At the HSE level, a neutral Ti-on-Mg antisite in Li2MgTiO4 (space group I-4m2) (40-atom cell) shows a calculated largest eigenvalue gap in the neighborhood of the Fermi level of 3.725 eV and a calculated ε(lowest unoccupied) − ε(highest occupied) of 0.000 eV.
At the r²SCAN level, NbIrCo (space group Cmcm) shows a volume per atom of 13.8 Å³ per atom.
According to DFT-LDA, a (010)-oriented KHg2AlS4 surface (space group I222) (slab thickness = 11.2 Å) has a calculated smallest valence-to-conduction band gap at the same k-point of 1.868 eV.
According to rVV10, a 2D form of Ga6Te4SeS (space group Cm) (2 monolayers) (remark: doubtful) has an ionization potential (IP) of 5.37 eV.
At the GGA-PBEsol level, a (100)-oriented HfMoO4 surface (space group Cmmm) (slab thickness = 6.7 Å) shows a net magnetic moment μ of 0.00 μ_B/atom.
At the r²SCAN level, Be substituting for Al (site 1 of 4) in GaAl4NAs4 (space group Cm) (8.33% Be) shows an a-axis lattice constant of 12.68 Å, a b lattice parameter of 3.733 Å, a c lattice constant of 9.399 Å, an average distance from the dopant site to its 4 nearest neighbors of 2.256 Å and a relative variation of the volume per atom of -1.996 %.
At the r²SCAN level, lutetium incorporated on the lanthanum sublattice in La2Zn3Al6 (space group P31m) (1 of 6 replaced) shows a density of electronic states g(E) within roughly 0.4 eV on either side of the Fermi level of 0.261 states/eV per atom.
At the r²SCAN+D3(BJ) level, a sheet of ZrPtSe2Te2 (space group Cm) (1 layer) shows an average nearest-neighbor distance of 2.617 Å, a vertical height h between the lowest and highest atoms of 3.436 Å, an a-axis lattice constant of 3.849 Å and a b lattice parameter of 6.424 Å.
At the r²SCAN level, neutral phosphorus on the arsenic site (site 3 of 4) in Ga8P3As4Sb (space group Pm) (32-atom supercell, elemental reference states) shows a formation energy of -0.09 eV.
According to r²SCAN, La2Pd2Au3 (space group C2/m) has an a-axis lattice constant of 10.07 Å, a b lattice parameter of 4.398 Å and a c lattice constant of 7.281 Å.
According to r²SCAN, ordered Ag8Si0.5Ge0.5 (space group C2/m) has a mean nearest-neighbour (NN) distance of germanium for a coordination number of 12 of 2.895 Å and a mean nearest-neighbour (NN) distance of silicon for a coordination number of 12 of 2.869 Å.
According to GGA-PBEsol, tin incorporated on the gallium sublattice (13-fold site) in YRuCo2Ga4 (space group R-3m) (1 of 16 replaced) has a substitution energy E_sub of 0.73 eV.
According to r²SCAN, TiNi2CuAl2 (space group Amm2) has a volume per atom of 12.6 Å³ per atom.
According to HSE, WTi7Si5Ge3 (space group Pm) has a density of electronic states g(E) within roughly 0.4 eV on either side of the Fermi level of 0.416 states/eV per atom.
According to HSE, a (100)-oriented YFeIrSi2 surface (space group I-4m2) (slab thickness = 4.0 Å) has a work function φ of 3.99 eV.
According to DFT-LDA, a (010)-oriented Ca2CdAsBi surface (space group Cmc21) (slab thickness = 8.1 Å) has an electron affinity χ of 2.40 eV.